## Zn3MnO4 (P3m1)
r2SCAN+U results
density: 5.37 g/cc
formation energy ΔEcp relative to the most competing phases: 10 meV/atom

## ZnMoN₂ (P6₃mc, #186)
r²SCAN results
density: 7.52 g/cc
E_coh: 4.59 eV/atom

## Cr₂Ga₃Si (Cmce, #64)
r²SCAN results
density: 6.32 g/cc
formation energy ΔEcp relative to the most competing phases: 58 meV/atom
E_coh: 3.45 eV/atom
total DOS at the Fermi energy: 0.23 per eV per atom

## Mn₃FeIr₂ (Amm2, #38)
r²SCAN results
density: 12.33 g/cc
formation energy ΔEcp relative to the most competing phases: 50 meV/atom
E_coh: 5.08 eV/atom
total DOS at the Fermi energy: 0.37 per eV per atom